Computed values

According to r2SCAN+rVV10, CHF3 on β-Ga2O3(010) with a fluorinated surface of 2.9 terminal and 8.7 bridging F per nm² (non-dissociative adsorption, θ = 0.73 nm⁻²) (remark: the surface is metastable, as it has a lower form) has a length of the shortest adsorbate-to-surface F-Ga bond of 2.30 Å, a largest change in d(C–F) from the free to the adsorbed molecule of 0.066 Å and a largest change in d(C–H) from the free to the adsorbed molecule of -0.003 Å.
At the r2SCAN+rVV10 level, HF adsorbed on GaN(0001), with H on three in four of the top Ga atoms (non-dissociative adsorption, θ = 0.95 nm⁻²) (remark: the slab has an unscreened polarization field) shows a length of the shortest adsorbate-to-surface F-Ga bond of 2.09 Å and a largest change in d(F–H) from the free to the adsorbed molecule of 0.070 Å.